First-principles data

| formula | symmetry | case | theory | remark | result |
|---|---|---|---|---|---|
| YHfCo4 | No. 216 | calcium substituting for yttrium (Ca_{Y}), 1 in 4 | DFT-PBEsol | - | substitutional energy 1.15 eV |
| CsK2ScP2O8 | No. 164 | neutral interstitial hydrogen atom (H_{i}), 28-atom cell | B3PW91 | doubtful | total magnetic moment per cell 0.500 μ_B; maximum local spin moment 0.414 μ_B |
| Ba2Na2SeSF2 | No. 74 | - | DFT-r2SCAN | - | electron effective mass m* 0.38 m_0 |
| Lu2Hf4C3N3 | P2/m | - | DFT-r2SCAN | - | average distance d_avg from Lu to the 6 nearest atoms 2.394 Å |
| PtIn5 | No. 140 | (1 1 0) face, 10.5 Å film | HISS | - | vacuum work function 4.11 eV |
| FeTi2Si2 | No. 12 | - | PET-OMat-S (machine-learned potential) | without LO-TO splitting | maximum zone-center phonon frequency (no LO-TO splitting) 475 cm⁻¹ |
| MnAu7 | No. 139 | neutral manganese interstitial (Mn_{i}), 32-atom cell, Au-rich | DFT-r2SCAN | doubtful: it includes the strain energy of another functional's geometry | energy of formation 3.11 eV |
| AuAl | Cmcm | In substituting for Al, 1 in 12 | rev-vdW-DF2 | doubtful | DOS near E_F (about ±0.4 eV) 0.264 states/eV per atom |
| Pt4CuAl7 | No. 160 | neutral antisite copper on the aluminum sublattice (Cu_{Al}) (site 1 of 7), 48-atom cell, from the pure elements | SevenNet-0 (machine-learned potential) | - | energy of formation 1.56 eV |
| CuGeO3 | - | 2D slab | N12-SX | - | IP 8.07 eV |
| Rb2FeI4 | No. 4 | chlorine substituting for iodine (Cl_{I}) (site 1 of 4), 1 in 16 | DFT-HSE06 | doubtful | computed widest gap in the density of states around E_F 3.336 eV |
| Sc4PtCu2Al | No. 166 | (11-20) face, 6.9 Å film | PET-MAD-S 1.6 (machine-learned potential) | - | surface energy per unit area 1.43 J/m² |
| NbPd3Zn2 | No. 123 | - | PET-OMAD-S (machine-learned potential) | - | formation enthalpy -0.49 eV per atom |
| HfTiNbPd | No. 99 | (1 1 0) face, 4.6 Å film | DFT-PBEsol | - | computed band-gap energy 0.00 eV |
| alpha-quartz GeO2 | No. 152 | vanadium substituting for germanium, 1 in 9 | mBEEF | - | total magnetic moment per cell 1 μ_B; maximum local spin moment 0.987 μ_B |
| RbCrF6 | No. 148 | - | DFT-HSE06 | doubtful: it includes the strain energy of another functional's geometry | formation enthalpy -2.44 eV per atom |